First-principles data

According to PBE, Ge1 Pt1 Ru3 Si3 (Pm, no. 6) has a volume of 14.3 Å³/atom.